DFT-PBE run on TaNb3N4 (11-20) surface (P-6m2), 4.4 Å thick finished: electronic DOS in a window of about ±0.2 eV centered on the Fermi energy = 0.723 states/eV per atom
EAM (force field) run on PtAgCu3 (R3m), (11-20) surface, 4.1 Å film finished: surface energy σ = 1.85 J m-2
PET-OMat-S (machine-learned potential) run on orthorhombic MgSiN2 (Pna21) finished: V/N = 10.9 Å3/atom
DFT (LDA) run on TlGaSeTe (P63mc), sheet, 2 layers finished: vacuum work function = 4.91 eV